Calculated properties

* hexagonal TaNbN2 (P-6m2): PET-OMAD-S (machine-learned potential) C44 184.3 GPa, Voigt-Reuss-Hill Poisson ratio ν_VRH 0.239, speed of sound (longitudinal, polycrystalline) 6.926 km s⁻¹, polycrystalline shear wave velocity 4.057 km s⁻¹, Debye temperature from elastic constants 608.5 K
* cubic barium fluoride (BaF2) (Fm-3m), constrained to the SrF2 lattice: PBE mean distance to the closest neighbouring atom 2.539 Å, average Ba-site bond length (8 nearest neighbors) 2.539 Å
* WSiC2 (P3m1), +1% uniaxial strain along [11-20], other dimensions held: PBEsol mean distance to the closest neighbouring atom 1.938 Å, shortest C nearest-neighbour distance 1.889 Å, maximum first-shell C–neighbour separation r_max 2.099 Å
* GaY2As3 (Cmcm), at 6 GPa: PBE cell volume per atom 25.6 Å³/atom
* tetragonal BaSrRu2O6 (P4/mmm): PBEsol net spin moment 0.37 μB/atom
* rhombohedral Ga3ScO6 (R32): r2SCAN formation enthalpy -2.48 eV/atom
* rhombohedral MgZnO2 (R-3m): SevenNet-0 (machine-learned potential) incompressibility 158 GPa
* InGaSb2 (R-3m): PET-MAD-S 1.6 (machine-learned potential) formation enthalpy 0.02 eV/atom
* orthorhombic Nb3W4Mo (Cmm2), under biaxial strain of +2% in the (001) plane, other dimensions fixed: PET-OMat-S (machine-learned potential) total energy per atom referenced to zero strain 21.43 meV/atom, average in-plane stress (σxx + σyy)/2 (tensile > 0) 9.695 GPa
* tetragonal GeSb2S4 (I-4m2): r²SCAN+rVV10 (remark: doubtful: it includes the strain energy of another functional's geometry) formation enthalpy -0.22 eV/atom
* Sb2SeTe2, sheet: r2SCAN computed smallest direct gap 1.057 eV
* monoclinic YLuSi2O7 (C2/m), -1.5% equibiaxial strain in (100): r2SCAN conduction-band effective mass 0.50 m_e
* orthorhombic TiF2Br2 (Cmmm), +2% equibiaxial strain in (010): LDA total energy per atom referenced to zero strain 9.635 meV/atom, average in-plane stress (σxx + σyy)/2 (tensile > 0) 3.192 GPa
* trigonal Pb2SSe (P3m1): PBEsol harmonic mean of the directional hole effective masses 0.258 m_e, C11 55.17 GPa, C12 57.39 GPa, C13 10.43 GPa, C33 72.37 GPa
* trigonal Cd8S5Se3 (P3m1): WC cell volume per atom 25.7 Å³/atom
* trigonal WTiSSe3 (P3m1): GFN1-xTB (tight binding) cell volume per atom 18.3 Å³/atom
* tetragonal Ti2Cr2Ni4Si7 (I4/mmm): PBE formation enthalpy -0.49 eV/atom
* rhombohedral Na2Li2Ta3NbO12 (R3): PBEsol unit-cell parameter a 5.340 Å, c-axis length 27.50 Å, ρ 6.511 g/cm^3, mean distance to the closest neighbouring atom 1.983 Å
* MgZnGe2O6 (R3), on the lattice of MgZnSn2O6: LDA (remark: doubtful) harmonic mean of the directional hole effective masses 1.960 m_e
* WMoSe3S (P3m1): HSE06+D3(BJ)-ATM computed VBM–CBM gap 1.21 eV
* 1T-platinum diselenide: PBE+D3(BJ) lowest zone-center optical phonon frequency (negative if imaginary) 159.4 cm-1
* Ba2HfZrO6 (Fm-3m), at 3 GPa: MACE-MPA-0 (machine-learned potential) cell volume per atom 14.9 Å³/atom
* trigonal Mg2SSe (P3m1), uniaxial [0001] strain of -1%: PBEsol (remark: without LO-TO splitting) highest optical phonon frequency at Γ 332 cm-1
* Pb2HfZrO6 (P4/mmm): PBEsol cell volume per atom 14.1 Å³/atom
* zinc-blende magnesium selenide (F-43m): vdW-DF-cx formation enthalpy -1.29 eV/atom; vs experimental value: MgSe (phase not stated): formation enthalpy = -272.9 kJ/mol
* monoclinic SrCaAu4As4 (C2/m): PBEsol formation enthalpy -0.49 eV/atom
* tetragonal CdSnGe2O4 (P4mm): rev-vdW-DF2 formation enthalpy -1.07 eV/atom
* orthorhombic HfNb2MoSi4 (Pmmm), pressurized to 10 GPa: vdW-DF-C09 density of states within about 0.2 eV of the Fermi energy 0.525 states/eV per atom
* rhombohedral cesium dichloroiodide (CsICl2) (R-3m): HSE06@PBE computed smallest direct gap 3.584 eV
* InGa2AlO6 (R3), +2.4% biaxial strain in the (0001) plane: HSE06@PBE computed VBM–CBM gap 3.87 eV
* cubic Ag3CdNiSe4 (P-43m), (110)-layered antiferromagnetic order: RPBE net spin moment 0.00 μB/atom
* GeF4, sheet: PBE computed VBM–CBM gap 4.16 eV